Computed values

LDA gives polar orthorhombic (Pca21) HfO2 with Sc on 12.5% of the cation sites and Nb on 12.5% of the cation sites (stress-free, one quasi-random Hf24Sc4Nb4O64 cell, uniform polarization reversal with oxygen crossing the cation planes, through Pbcm) (remark: the same calculation in r2SCAN+rVV10 missed its lab check; real films switch at far lower fields) a forward-switching intrinsic Ec, from the steepest gradient of the energy–polarization path of 18.5 MV/cm and an intrinsic Ec from the steepest slope of the path (backward) of 17.8 MV/cm. r²SCAN+rVV10 gives polar orthorhombic (Pca21) HfO2 with Zr on 25% of the cation sites, with the dopants filling adjacent cation planes in turn, normal to the polar phase's b axis (stress-free, Hf24Zr8O64 cell, uniform polarization reversal through the tetragonal structure) (remark: this method missed its lab check; real films switch at far lower fields) a forward-switching intrinsic Ec, from the steepest gradient of the energy–polarization path of 17.4 MV/cm and an intrinsic Ec from the steepest slope of the path (backward) of 17.4 MV/cm. LDA predicts that polar orthorhombic (Pca21) HfO2 with Sc on 12.5% of the cation sites and Ta on 12.5% of the cation sites (stress-free, one quasi-random Hf24Sc4Ta4O64 cell, uniform polarization reversal with the polar and spacer layers swapping roles) (remark: the same calculation in r2SCAN+rVV10 missed its lab check; real films switch at far lower fields) has a forward-switching intrinsic Ec, from the steepest gradient of the energy–polarization path of 19.2 MV/cm and an intrinsic Ec from the steepest slope of the path (backward) of 18.4 MV/cm. r²SCAN gives Ca-doped polar orthorhombic ZrO2 (Pca2₁) with Ca on 3.12% of cation sites and charge-compensating vacancies on 1.56% of O sites ((001) film at -3% biaxial strain, one quasi-random Zr31CaO63 cell, uniform polarization reversal with oxygen crossing the cation planes, through Pbcm) (remark: the same calculation in r2SCAN+rVV10 missed its lab check; real films switch at far lower fields) a forward-switching intrinsic Ec, from the steepest gradient of the energy–polarization path of 15.8 MV/cm and an intrinsic Ec from the steepest slope of the path (backward) of 17.1 MV/cm. r²SCAN+rVV10 gives polar orthorhombic (Pca21) HfO2 with Al on 12.5% of the cation sites and compensating vacancies on 3.12% of the O sites, with the dopants clustered on neighbouring sites (stress-free, Hf28Al4O62 cell, uniform polarization reversal with the polar and spacer layers swapping roles) (remark: this method missed its lab check; real films switch at far lower fields) a forward-switching intrinsic Ec, from the steepest gradient of the energy–polarization path of 13.5 MV/cm and an intrinsic Ec from the steepest slope of the path (backward) of 12.8 MV/cm. r²SCAN predicts that polar orthorhombic (Pca21) Hf0.5Zr0.5O2 with Si on 3.12% of the cation sites (stress-free, one quasi-random Zr16Hf15SiO64 cell, uniform polarization reversal with oxygen crossing the cation planes, through Pbcm) (remark: the same calculation in r2SCAN+rVV10 missed its lab check; real films switch at far lower fields) has a forward-switching intrinsic Ec, from the steepest gradient of the energy–polarization path of 25.0 MV/cm and an intrinsic Ec from the steepest slope of the path (backward) of 19.4 MV/cm. r²SCAN+rVV10 gives HfO2:Si in the polar orthorhombic phase at 6.25% cation substitution, the dopants filling adjacent (010) cation planes in turn (stress-free, Hf30Si2O64 cell, uniform polarization reversal with oxygen crossing the cation planes, through Pbcm) (remark: this method missed its lab check; real films switch at far lower fields) a forward-switching intrinsic Ec, from the steepest gradient of the energy–polarization path of 31.3 MV/cm and an intrinsic Ec from the steepest slope of the path (backward) of 19.3 MV/cm. PBEsol gives Pca2₁ ZrO2 with 6.25% Ti on the cation sites ((001) film at 0% biaxial strain, one quasi-random Zr30Ti2O64 cell, uniform polarization reversal with the polar and spacer layers swapping roles) (remark: the same calculation in r2SCAN+rVV10 missed its lab check; real films switch at far lower fields) a forward-switching intrinsic Ec, from the steepest gradient of the energy–polarization path of 9.4 MV/cm and an intrinsic Ec from the steepest slope of the path (backward) of 9.4 MV/cm.